compound & space group & case & measured & functional & result \\
\hline
CuO3Sr & Pm-3m, #221 & - & - & r²SCAN & density 5.88 g/cm³; energy above competing phases 129 meV/atom; cohesive energy 4.37 eV/atom; states at Fermi level 0.51 per eV per atom \\
CaPdIn2 & Cmcm & - & - & r²SCAN & bulk modulus 67 GPa \\
NaSb3Zn4 & P63/mmc, #194 & - & - & r²SCAN & density 5.44 g/cm³; energy above competing phases 7 meV/atom; cohesive energy 2.01 eV/atom; states at Fermi level 0.041 per eV per atom \\
Bi3CsMg4 & P4/mmm, #123 & - & - & GGA-PBE & theoretical least direct gap 0.68 eV \\
Li2MnNiO4 & P2/m, #10 & element: Li & - & r2SCAN+U & energy above rivals once emptied of Li 162 meV per atom \\
6H-I2Pb & - & - & I2Pb (P-3m1): density 6.12 g/cm³, cohesive energy 139.7 kcal/mol, or 2.019 eV per atom & r2SCAN+rVV10 & density 6.02 g/cm³; energy above competing phases -732 meV/atom; cohesive energy 2.74 eV/atom \\
ILi2O7V & P-1, #2 & - & - & r2SCAN+U & bulk modulus 73 GPa \\
Ba2O4Th & Pbam, #55 & gap: HSE06 & - & the Bethe-Salpeter equation (on r2SCAN's bands, from HSE06's gap) & photon energy of the first bright exciton (counted from HSE06's gap) 4.38 eV \\